DFT results

crystal; space group; system; functional; result
ilmenite NiTiO3; R-3; -2% uniaxial strain along [0001]; PBEsol+DMFT; "maximum PM-phase persistent d-shell moment 1.851 μB; instantaneous d-shell moment (maximum over sites) 1.896 μB"
CrPd2Ag; P4/mmm; at 4 GPa; PBEsol+DMFT; "maximum PM-phase persistent d-shell moment 4.247 μB; instantaneous d-shell moment (maximum over sites) 4.348 μB"
Sr2CaRuO6; I4/m; (001) biaxial strain, ε = -1.6%; PBEsol+DMFT; "maximum PM-phase persistent d-shell moment 1.438 μB; instantaneous d-shell moment (maximum over sites) 2.087 μB"
VPd5Te; P4/mmm; +0.75% uniaxial strain parallel to [001]; PBEsol+DMFT; "maximum PM-phase persistent d-shell moment 2.122 μB; instantaneous d-shell moment (maximum over sites) 2.641 μB"
CdCu2O3; Pmmn; on the lattice of SrCu2O3; PBEsol+DMFT; "maximum PM-phase persistent d-shell moment 0.839 μB; instantaneous d-shell moment (maximum over sites) 0.939 μB"
Hf2MoSiC4; P3m1; -; PBEsol+DMFT; "maximum PM-phase persistent d-shell moment 0.184 μB; instantaneous d-shell moment (maximum over sites) 1.749 μB; quasi-particle mass in units of the bare band mass 1.071"
Mg2Co2Ga3; C2/m; (001) biaxial strain, ε = +2%; PBEsol+DMFT; "maximum PM-phase persistent d-shell moment 0.216 μB; instantaneous d-shell moment (maximum over sites) 1.348 μB; quasi-particle mass in units of the bare band mass 1.363"
Ta2MnCuPt12; I4/mmm; +1% biaxial strain in the (001) plane; PBEsol+DMFT; "maximum PM-phase persistent d-shell moment 4.080 μB; instantaneous d-shell moment (maximum over sites) 4.162 μB"
MnPt4Fe5; P4/m; -; PBEsol+DMFT; "maximum PM-phase persistent d-shell moment 3.467 μB; instantaneous d-shell moment (maximum over sites) 3.660 μB"
Cu2Sb-type MnAlGe; P4/nmm; (001) biaxial strain, ε = -0.75%; PBEsol+DMFT; "maximum PM-phase persistent d-shell moment 1.803 μB; instantaneous d-shell moment (maximum over sites) 2.485 μB"
SrMnF6; P312; -; PBEsol+DMFT; "maximum PM-phase persistent d-shell moment 2.957 μB; instantaneous d-shell moment (maximum over sites) 3.109 μB"
Y3CuSe6; P-1; +1% uniaxial strain parallel to [001]; PBEsol+DMFT; "maximum PM-phase persistent d-shell moment 0.022 μB; instantaneous d-shell moment (maximum over sites) 0.502 μB; quasi-particle mass in units of the bare band mass 1.005"
NaRhBr6; R-3; -; PBEsol+DMFT; "maximum PM-phase persistent d-shell moment 0.112 μB; instantaneous d-shell moment (maximum over sites) 1.245 μB; quasi-particle mass in units of the bare band mass 1.034"
LuFeGa5; P4/mmm; -; PBEsol+DMFT; "maximum PM-phase persistent d-shell moment 0.323 μB; instantaneous d-shell moment (maximum over sites) 1.726 μB; quasi-particle mass in units of the bare band mass 1.278"
Cs2NbBr4I2; I4/mmm; -; PBEsol+DMFT; "maximum PM-phase persistent d-shell moment 0.964 μB; instantaneous d-shell moment (maximum over sites) 1.691 μB"
Ta3NbC4; Fmm2; -; PBEsol+DMFT; "maximum PM-phase persistent d-shell moment 0.124 μB; instantaneous d-shell moment (maximum over sites) 1.658 μB; quasi-particle mass in units of the bare band mass 1.022"
Li3CrH6; C2/m; -; PBEsol+DMFT; "maximum PM-phase persistent d-shell moment 3.244 μB; instantaneous d-shell moment (maximum over sites) 3.426 μB"
Mn2Fe3Ni5; P4/mmm; -; PBEsol+DMFT; "maximum PM-phase persistent d-shell moment 2.345 μB; instantaneous d-shell moment (maximum over sites) 2.881 μB"
Pd2Se3; R-3m; -; PBEsol+DMFT; "maximum PM-phase persistent d-shell moment 0.029 μB; instantaneous d-shell moment (maximum over sites) 0.957 μB; quasi-particle mass in units of the bare band mass 1.032"
MnPd3Zn4; P4/mmm; (001) biaxial strain, ε = -2%; PBEsol+DMFT; "maximum PM-phase persistent d-shell moment 2.850 μB; instantaneous d-shell moment (maximum over sites) 3.117 μB"
Hf5FeAg4; P4/mmm; -; PBEsol+DMFT; "maximum PM-phase persistent d-shell moment 0.467 μB; instantaneous d-shell moment (maximum over sites) 1.713 μB; quasi-particle mass in units of the bare band mass 1.168"
MgCo2BiO6; R3; at 8 GPa; PBEsol+DMFT; "maximum PM-phase persistent d-shell moment 0.208 μB; instantaneous d-shell moment (maximum over sites) 1.262 μB; quasi-particle mass in units of the bare band mass 1.270"
AlWTiHf2N5; Imm2; -; PBEsol+DMFT; "maximum PM-phase persistent d-shell moment 0.190 μB; instantaneous d-shell moment (maximum over sites) 1.445 μB; quasi-particle mass in units of the bare band mass 1.138"
NbPt; Pm-3m; -; PBEsol+DMFT; "maximum PM-phase persistent d-shell moment 0.280 μB; instantaneous d-shell moment (maximum over sites) 1.778 μB; quasi-particle mass in units of the bare band mass 1.158"
Co3PtCu3; Imm2; -; PBEsol+DMFT; "maximum PM-phase persistent d-shell moment 1.330 μB; instantaneous d-shell moment (maximum over sites) 1.735 μB; quasi-particle mass in units of the bare band mass 3.189"
Ni3AuSn2Sb; Cm; -; PBEsol+DMFT; "maximum PM-phase persistent d-shell moment 0.065 μB; instantaneous d-shell moment (maximum over sites) 0.968 μB; quasi-particle mass in units of the bare band mass 1.216"
Sn2NbTe4; C2/m; on the lattice of Ti2NbTe4; PBEsol+DMFT; "maximum PM-phase persistent d-shell moment 0.439 μB; instantaneous d-shell moment (maximum over sites) 1.847 μB; quasi-particle mass in units of the bare band mass 1.197"
MnFe3Pd; I4mm; -; PBEsol+DMFT; "maximum PM-phase persistent d-shell moment 3.475 μB; instantaneous d-shell moment (maximum over sites) 3.654 μB"
Hf2VC2N; Imm2; cell parameters taken from Hf2NbC2N; PBEsol+DMFT; "maximum PM-phase persistent d-shell moment 0.486 μB; instantaneous d-shell moment (maximum over sites) 1.857 μB; quasi-particle mass in units of the bare band mass 1.400"
MnPd5; Amm2; +0.75% uniaxial strain parallel to [100]; PBEsol+DMFT; "maximum PM-phase persistent d-shell moment 4.146 μB; instantaneous d-shell moment (maximum over sites) 4.219 μB"
La3RhAl3Sn2; P-62m; -; PBEsol+DMFT; "maximum PM-phase persistent d-shell moment 0.033 μB; instantaneous d-shell moment (maximum over sites) 1.206 μB; quasi-particle mass in units of the bare band mass 1.014"
VMnFeAl; F-43m; -; PBEsol+DMFT; "maximum PM-phase persistent d-shell moment 0.658 μB; instantaneous d-shell moment (maximum over sites) 1.992 μB; quasi-particle mass in units of the bare band mass 1.592"